We ran HISS on neutral V_{Si} (next to 1 Mo, 2 Ru and 6 Zr) in Ru2MoZr3Si3 in Cm (27-atom simulation cell) and found that its density of electronic states g(E) within roughly 0.4 eV on either side of the Fermi level is 0.272 states/eV per atom.
We ran LDA on Zn2HfMg in Fm-3m and found that its density of electronic states g(E) within roughly 0.4 eV on either side of the Fermi level is 0.342 states/eV per atom.
We ran PBEsol on a neutral As vacancy in Zr6CoAs2 in P31m (27-atom cell) and found that its density of electronic states g(E) within roughly 0.4 eV on either side of the Fermi level is 0.970 states/eV per atom.
We ran HSE06 on Ru_{V} (7-fold site) in V5S4 in I4/m (Ru doping level: 20%) and found that its density of electronic states g(E) within roughly 0.4 eV on either side of the Fermi level is 0.374 states/eV per atom.